Q: What does DFT-HSE06 give for La on Zr's site next to interstitial H in monoclinic ZrO2 (P21/c) (charge -1, spin 1/2, about C1 symmetry, nucleus: Zr with 7 O at 2.04 to 2.26 Å, 3.34 Å from the atom with the most spin) (remark: hardly checked against measurements for such a metal; this charge is never the stable one; the orbital term is left out, and may be large; the isotropic part lacks core polarization)?
A: The ⁹¹Zr anisotropic hyperfine coupling constant b (A∥ = a + 2b) is -1.61 MHz.

Q: What does HSE06 ΔSCF on r2SCAN geometries give for a Zn atom (with a share of the trapped electrons; neighbours O at 1.90 and 2.09 Å; nearest metal Zn at 2.62 Å; 1.56 Å from the defect) at an O vacancy (charge 0; the missing O was bonded to 1 Ga and 3 Zn; nearest metals Zn at 1.6 Å, Zn at 1.6 Å, Zn at 1.9 Å, Ga at 2.2 Å and Ga at 3.2 Å) in amorphous oxide of Ga and Zn in the atomic ratio 1:1 (remark: not checked against measurements; a learned potential made the glass)?
A: The zinc 2p core-level binding energy minus its mean value in the film without defects is 0.52 eV.

Task: estimate the r2SCAN+rVV10 result for the reaction O-H* + SbCl3 → O-SbCl2* + HCl (first ligand exchange) on α-cristobalite SiO₂(101) with 4.9 single Si-OH groups per nm² (surface cell area 1.63 nm²) (remark: not checked against measurements).
Answer: reactant adsorption energy (negative if bound) -0.67 eV, net reaction energy including product desorption, from separated reactants to separated products 0.21 eV, reaction energy from separated reactants to separated products, best site found -0.03 eV, reaction energy from separated reactants to adsorbed products, before desorption -0.18 eV and E_des (product) 0.39 eV

Task: estimate the r2SCAN+rVV10 result for diamond(100)-(2×1), with one H on each dimer atom, after adsorbing 3.0 HF per nm² (1.01 nm² cell) (remark: a rebuilt layer, which a real surface needn't reach).
Answer: back-bond scission count per cell 1

Q: What does DFT-r2SCAN give for O-site C adjacent to a H interstitial (C_O–Hᵢ) in o-HfO₂ (Pca2₁) (charge +3, at a 3-fold site of O, C1 symmetry, local vibrational mode: the 5th highest of 5, mainly a stretch of O-C) (remark: its lab check passed, but had no case like this)?
A: The harmonic wavenumber is 883 cm^-1, the harmonic frequency with the defect's H replaced by D is 867 cm^-1, the harmonic wavenumber ν̃ with the defect's carbon-12 atom replaced by carbon-13 is 862 cm^-1 and the ω_harm (¹⁶O→¹⁸O, one O at 1.46 Å from defect C) is 870 cm^-1.

Q: What does DD-RSH-CAM give for Cd-site Re (Re_Cd) in cubic CdTe (remark: spin-orbit coupling matters here, and is left out; less sure for a partly filled d or f shell; a charge may not be stable)?
A: The transition level ε(2+/+) measured from the VBM is 0.26 eV and the transition level ε(2+/+) measured down from the CBM is 1.71 eV.

Task: estimate the DFT-HSE06 result for Mg-site P (P_Mg) in MgSe₄Zn₃ (P4̄3m) (ordered compound, μi set to the pure elements) (remark: not checked against measurements).
Answer: formation energy ΔEf with the Fermi level at the center of the bandgap 4.71 eV, lowest-formation-energy charge state at midgap 1 e, energy of formation for net charge +3 with the electron chemical potential at the VBM 2.14 eV, energy of formation for net charge +2 with the electron chemical potential at the VBM 2.71 eV, energy of formation for net charge +1 with the electron chemical potential at the VBM 3.39 eV and energy of formation for net charge 0 with the electron chemical potential at the VBM 5.15 eV

Q: What does DFT-r2SCAN give for a Zn atom (bonded to 4 O; 2.98 Å from the defect) at an O vacancy with one H 2.7 Å away (charge -1; as H on metal; the missing O was bonded to 1 In, 1 Ga and 1 Zn; the metals nearest to the vacant site are In at 1.3 Å, Ga at 1.6 Å, Zn at 2.7 Å, In at 3.1 Å and Ga at 3.4 Å) in InGaZnO₄ (amorphous, quench rate = 270 K/ps) (remark: not checked against measurements; a learned potential made the glass; metals trap two of the electrons, and in HSE06 such forms are almost never as stable as charge +1; without the cell's charged background, about 0.2 eV higher per unit of positive charge; with the core hole its sign may differ)?
A: The initial-state Zn 1s core-level shift (CLS) from the mean Zn binding energy in the defect-free film is -0.14 eV and the initial-state ΔBE(Zn 1s) vs. the same atom without the defect is -0.15 eV.

Task: estimate the r2SCAN+rVV10 with HSE06 band edges result for Cu on Mg's site in Mg3CdTe4 (P-43m) (an ordered alloy, in the growth that favours it most, with chemical potentials relative to the elements of -0.07 eV for Cu and -1.96 eV for Mg) (remark: not checked against measurements).
Answer: energy of formation for net charge +1 with the electron chemical potential at the VBM 0.66 eV, energy of formation for net charge 0 with the electron chemical potential at the VBM 0.96 eV, energy of formation for net charge -1 with the electron chemical potential at the VBM 1.89 eV and formation energy ΔEf with the Fermi level at the center of the bandgap 0.51 eV

Task: estimate the r2SCAN+rVV10//rev-vdW-DF2 result for an adlayer of cod molecules on the (100) surface of iridium (1.86 nm² cell, cod: 1,5-cyclooctadiene) (remark: not checked against measurements; may be too high, as it was run without spin).
Answer: mean energy of adsorption per adsorbed species at 0.5 nm⁻² (more negative = stronger binding, zero = unbound) -3.34 eV, mean energy of adsorption per adsorbed species at 1.1 nm⁻² (more negative = stronger binding, zero = unbound) -3.30 eV, mean energy of adsorption per adsorbed species at 1.6 nm⁻² (more negative = stronger binding, zero = unbound) -3.13 eV, mean energy of adsorption per adsorbed species at 2.7 nm⁻² (more negative = stronger binding, zero = unbound) -2.55 eV and mean energy of adsorption per adsorbed species at 3.2 nm⁻² (more negative = stronger binding, zero = unbound) -2.28 eV

Q: What does rev-vdW-DF2 give for an ordered monolayer of the carboxylic acid C7H6O2 (R-COOH → RCOO* + ½ H2, R = phenyl) on bare Ta(110) (3.72 molecules per nm², 2 per cell) (remark: this kind of calculation missed its lab check; such tilts were far too large; a carboxylate has bent over, and binds through its carbon too)?
A: The mean polar angle of the tail axes w.r.t. the surface normal is 27.5 °.

Task: estimate the binary-encounter-Bethe (BEB) theory on G0W0 levels//ωB97X-D3(BJ) result for gaseous SnH3(SiH3) (name: trihydrido(silyl)tin) (remark: this method missed its lab check).
Answer: maximum of the total ionization cross section σ_ion(E) for electron collisions 10.3 Å²

Q: What does HSE06 on r2SCAN geometries give for an O atom (bonded to 1 In and 2 Ga at 1.82 to 2.28 Å) in amorphous In-Ga-Zn oxide (In:Ga:Zn = 1:2:1) (defect-free, quenched sample 6) (remark: such values missed their lab check; a learned potential made the glass)?
A: The C_Q(¹⁷O) is 4.50 MHz.

Task: estimate the RPBE at r2SCAN's lattice result for Al-site Si adjacent to Al-site Y (Si_Al–Y_Al) in w-AlN (charge -1, C1 symmetry, atom: the defect's Si, with 4 N and 1 Al as neighbours).
Answer: highest local vibrational mode (LVM) frequency with only this atom allowed to move 508 cm^-1

Task: estimate the PBEsol + spin-orbit coupling + Landauer transport result for N at the Σ5 (310)[001] symmetric tilt grain boundary in bcc W (interstitial, 3.15 solute atoms per nm²) (remark: the same calculation in r2SCAN missed its lab check on pure metals' clean boundaries; the solute changed the boundary's structure; may not be converged).
Answer: increase in resistance-area product over the clean boundary 0.14 fΩ m², area-normalized resistance 1.38 fΩ m², electron reflection coefficient R (mean) 52.7 % and Landauer conductance per unit area 0.3815 ×10¹⁵ S/m²

Q: What does rev-vdW-DF2 give for the reaction Mo((CH3)3CN)2(N(CH3)2)2* → Mo((CH3)3CN)2(N(CH3)2)* + N(CH3)2* on Mo(321) precovered with 1.8 (CH3)3CN per nm² (1.67 nm² cell)?
A: The TS Mo···N distance (bond cleavage) is 2.70 Å, the ν_imag of the transition state (magnitude, slab frozen) is 167 cm^-1, the net Bader charge of the adsorbate at the transition state is -1.74 e and the ΔZPE‡ (forward) is -0.13 eV.

Q: What does harmonic transition-state theory on rev-vdW-DF2 give for the elementary step MoO(OH)Cl₂* + * → MoO₂Cl₂* + H* on Mo₅Si₃(110) with Si termination (remark: this method missed its lab check on barriers)?
A: The lg(k_rev/s⁻¹) at 300 °C, site-normalised, unit coverages is 3.7.

Task: estimate the rev-vdW-DF2//r2SCAN+rVV10 result for the reaction O-H* + GeH4 → O-GeH3* + H2 (first ligand exchange) on hydroxylated Al₂O₃(0001) of the α phase, with 15.3 bridging OH groups per nm² (1.37 nm² surface cell) (remark: r2SCAN+rVV10 missed its lab check on barriers).
Answer: intrinsic activation energy (adsorbed state to transition state) 2.00 eV, ΔETS (vs. separated reactants) 1.75 eV, reverse activation energy relative to the adsorbed products 1.77 eV and overall energy barrier including desorption (largest rise from any state to a subsequent one) 2.00 eV

Q: What does r2SCAN ΔSCF on r2SCAN+rVV10 geometries give for a surface Si atom (bonded to Si and 4 Ti, and to Mo of the adsorbate; level with the adsorbate-free surface's top heavy atom; one of 2 alike) beside reacted MoCl5 (split into Cl3Mo (on Si and Ti) and 2 × Cl (on Ti)) on clean (001)-oriented C54 TiSi₂ surface (coverage 0.64 × 10¹⁴ cm⁻²) (remark: its lab check passed, but had no case like this; the thin slab distorts; the surface is metastable, as it has a lower form; may be in another magnetic state; other products may be lower)?
A: The Si 2p3/2 core-level binding energy relative to EF (calibrated against one experimental peak) is 98.77 eV, the Si 2p3/2 relative binding energy (substrate line set to zero) is -0.20 eV, the initial-state term of ΔEB(Si 2p3/2) relative to the substrate line is 0.00 eV and the final-state relaxation term in BE(Si 2p3/2) − BE(substrate Si 2p3/2) is -0.20 eV.

Q: What does DFT-PBEsol give for Pd segregated at the Σ7 (321)[1̄11] symmetric tilt grain boundary in fcc Cu (one impurity atom per 0.96 nm²) (remark: only its sign in r2SCAN was checked against measurements)?
A: The free-surface minus interface segregation energy per solute atom (Rice-Wang, negative = embrittling), with the most stable site on either fracture surface is 0.19 eV.

Task: estimate the r2SCAN on r2SCAN+rVV10 geometries result for a C atom (in C2H5O; bonded to 2 H, O and C) of reacted EtOH (split into C2H5O (on Si) and H (on C)) on clean 4H-SiC(112̄0) surface (coverage 0.93 × 10¹⁴ cm⁻²) (remark: other products may be lower).
Answer: Bader atomic charge q(C) in the electronic ground state 0.55 e, final-state Bader charge of C, including the core-hole charge -0.56 e and adsorbate Bader electron gain in the core-hole state (overstates charge transfer) 0.16

Task: estimate the PBEsol ΔSCF on r2SCAN+rVV10 geometries result for a C atom (in C12H31MoN4, which has no bond to the surface; bonded to 3 H and N; C-N 1.48 Å; one of 3 alike) of reacted Mo(NtBu)2(NMe2)2 (turned into C12H31MoN4 (with H from the slab, with no bond to the surface)) on (0001) surface of ruthenium with every fcc hollow occupied by one hydrogen atom (coverage 0.63 × 10¹⁴ cm⁻²) (remark: not checked against measurements; other products may be lower; a charge-transfer final state, so the main line may lie higher).
Answer: core-level C 1s binding-energy shift (relative to C bonded to 3 H and N in gaseous Mo(NtBu)2(NMe2)2, after adding the adsorbate-free surface's work function) 0.70 eV

Q: What does HISS + one-dimensional multiphonon theory with HSE06 coupling give for Fe on Mg's site in MgO (Fm-3m) (net spin 4 μB at charge 0 and 3 μB at charge -1) (remark: the carrier changes its orbital on the way; other routes probably dominate; such values missed their lab check badly, and real capture can be far faster)?
A: The σn(T = 300 K) for direct multiphonon capture of an electron at a defect of charge 0 is 1.7e-19 cm².

Q: What does DFT-r2SCAN give for one impact of a neutral 25 eV Xe atom on Cl/Si(100) at a coverage of 10.2 atoms/nm² (starting from the clean p(2×2) buckled-dimer surface) (perpendicular incidence, target point 0.1 Å from the highest Si, line 1.85 Å from Cl lying 1.0 Å above the top and 0.10 Å from Si lying at the top, substrate at 0 K, snapshot at the projectile's force maximum) (remark: not checked against measurements; one trajectory, not a mean)?
A: The potential energy V (zero for the slab at rest with the projectile far away) is 9.96 eV.

Q: What does r2SCAN+rVV10 give for a neutral Cd atom on Ga's site in clean GaAs(110) (1.35 nm² cell)?
A: The net atomic charge of Cd from Bader analysis, top layer is 0.50 e, the q(Cd) from Bader partitioning, layer 2 is 0.50 e, the net atomic charge of Cd from Bader analysis, third layer is 0.51 e, the q_Bader(Cd), fourth atomic layer is 0.52 e and the q_Bader(Cd), sixth atomic layer is 0.52 e.

Q: What does ωB97M-V//r2SCAN+rVV10 give for the reaction Zn(CH3)2* → Zn vacancy + Zn(CH3)2(g) at a top Zn atom (originally bonded to 5 F) on (101) surface of ZnF₂ (surface unit cell of 1.32 nm²) (remark: not checked against measurements; a state may be metastable)?
A: The energy change on desorption of the etch product is 1.07 eV.

Task: estimate the LC-ωPBE-D3(BJ)/SMD//B3LYP-D4 result for the Si–N bond-breaking reaction in the etching of SiCN by aqueous HF₂⁻ with NH₄⁺, modeled by the Si(CH₃)₂(NH₂)-NHSiH₃ cluster (1 M pre-complexed etchant, +3 explicit H2O, associative route) (remark: this method missed its lab check; the change with temperature is unreliable; probably overstates the barrier, as another protonated group would leave first; ωB97M-V's Si-N barriers are far below those from measured etch rates).
Answer: log10 k (Eyring, per bond, k in s⁻¹, 80 °C, 1 M preassociated etchant) 7.5

Q: What does ωB97M-V//ωB97X-D3(BJ) give for gaseous Cr(O)Et2 (name: diethyloxochromium) (remark: not checked against measurements)?
A: The adiabatic ionization energy (AIE) including structural rearrangement of the cation is 7.27 eV.

Task: estimate the LAK with a full core hole on r2SCAN geometries result for an O atom (of a hydroxyl; neighbours Zn at 2.07 Å (which has 4 O), Zn at 2.07 Å (4 O), Zn at 2.07 Å (4 O); H at 0.987 Å; 0.99 Å from the defect) at interstitial H (charge +1; as a hydroxyl; nearest metals Zn at 2.3 Å, Zn at 2.3 Å, Zn at 2.6 Å, Zn at 2.9 Å and In at 3.0 Å) in amorphous In-Zn oxide (In:Zn = 1:1) (1 eV broadening, energy scale calibrated to ZnO's measured peak) (remark: such values missed their lab check; a learned potential made the glass).
Answer: O K-edge onset energy (σ = 0.25 Mb) 533.73 eV, center of mass of the O K-edge XAS spectrum between 528 and 548 eV 539.35 eV, O K-edge XANES peak energy (peak 1 of 2) 538.0 eV and position of the 2nd of 2 oxygen K-edge absorption peaks 544.2 eV

Q: What does DFT-r2SCAN give for ZnSe (F-43m) at 6.25% Al occupancy of the Zn site (1.4×10²¹ Al atoms per cm³) (periodic neutral impurities, r2SCAN lattice of the undoped host, spin-orbit coupling neglected) (remark: the same calculation in HSE06 missed its lab check; the sampled k-points may miss some valleys)?
A: The increase in the optical gap ΔEg,opt (undoped host, equal electron density in jellium) is 1.451 eV, the conductivity effective mass of the undoped host with an equal electron concentration in jellium is 0.407 m_0 and the unscreened plasma energy ħω_p of the undoped host at the same electron density in jellium is 2.16 eV.

Task: estimate the DD-r2SCAN result for Ga-site Li adjacent to N-site S (Li_Ga–S_N) in wurtzite GaN (most favourable atomic arrangement for each defect charge) (remark: not checked against measurements).
Answer: lowest eigenvalue of the elastic dipole tensor in charge state -1, with the Fermi level at the VBM (positive for lattice expansion) 12.4 eV, intermediate principal value of the elastic dipole tensor (positive = expansive) for charge state -1, Fermi level at the VBM 13.4 eV and largest eigenvalue of the defect force-dipole tensor at charge -1, with the Fermi level at the valence band edge (positive when the defect expands the lattice) 16.4 eV

Q: What does ωB97M-V//ωB97X-D3(BJ) give for the gas-phase ion-pair formation e⁻ + Co(CO)(NO)(thf) → Co(CO)(thf)⁺ + NO⁻ + e⁻ (thf: tetrahydrofuran) (remark: not checked against measurements; spin-contaminated)?
A: The thermochemical threshold at 0 K is 7.04 eV.